Simulation summary

Within OFR2, Ta2NbTe4 in Pm (remark: doubtful: it includes the strain energy of another functional's geometry) is found to have a mixing energy relative to Nb₃Te₄ and Ta₃Te₄ in the P63/m structure of -1.635 meV atom⁻¹.

Selenium-site antimony in NbAgCs₂Se₄ in C2/c (substitution level 1/16) was studied in optB88-vdW, where its total spin magnetic moment of the cell equals 1 μB and its maximum site-projected spin moment equals 0.575 μB.

Within HSE06, neutral antisite arsenic on the phosphorus sublattice (site 3 of 4) in Ga₅InP₄As₂ in Cm (36 atoms/cell) is found to have a calculated maximum gap around the Fermi energy of 1.699 eV and a calculated highest occupied to lowest unoccupied eigenvalue gap of 1.699 eV.

The (010) surface of WAs2 in Cmc21 (17.6 Å film) was studied in r²SCAN, where its work function Φ equals 4.91 eV.

Hafnium-site potassium in WHfSi in Pnma (substitution level 1/8) was studied in r2SCAN+SOC, where its electronic DOS in a window of about ±0.4 eV centered on the Fermi energy equals 0.288 states/eV per atom.

I substituting for Te in HgZn3S3Te in P3m1 (1 in 4) was studied in r²SCAN, where its calculated maximum gap around the Fermi energy equals 0.629 eV and its calculated highest occupied to lowest unoccupied eigenvalue gap equals 0.000 eV.

Oxygen-site nitrogen (site 2 of 4) in TiLi₂Cs₂O₄ in P1̄ (substitution level 1/16) was studied in PBEsol, where its total spin magnetic moment of the cell equals 1 μB and its maximum site-projected spin moment equals 0.630 μB.

Within PBEsol, tellurium-site antimony (site 1 of 2) in In₂Li₂STe₃ in C2 (substitution level 1/12) is found to have a total spin magnetic moment of the cell of 1 μB and a maximum site-projected spin moment of 0.332 μB.

Within r²SCAN, AlNiGd in P6̄2m is found to have a softest optical mode frequency at q = 0 (negative if unstable) of 93.57 cm⁻¹.

a (1 0 0)-oriented Ga₂Zn₂Sc surface in I4/mmm (5.9 Å thick film) was studied in WC, where its work function Φ equals 4.35 eV.

Neutral antisite ytterbium on the magnesium sublattice in SnMgYb in P31m (27 atoms/cell) was studied in HSE06, where its calculated highest occupied to lowest unoccupied eigenvalue gap equals 0.060 eV.

Within PBEsol, a (0 0 1)-oriented Zn₂CuP₂O₈ surface in P1̄ (12.3 Å thick film) is found to have an electron affinity (EA) of 6.37 eV.